Computed values

reaction Me-amd* + HI* → HMe-amd* + I* on Ru(0001), HMe-amd: N,N'-dimethylacetamidine, Me-amd: N,N'-dimethylacetamidinate
functional: harmonic transition-state theory on r2SCAN+rVV10//rev-vdW-DF2
remark: the same calculation in rev-vdW-DF2 missed its lab check on barriers
log10 of the forward rate constant in s⁻¹ at 200 °C, per site at unit coverages: 9.9
log10 of the forward rate constant in s⁻¹ at 300 °C, per site at unit coverages: 10.1
log10 of the forward rate constant in s⁻¹ at 400 °C, per site at unit coverages: 10.2
lg(k_rev/s⁻¹) at 300 °C, site-normalised, unit coverages: -6.0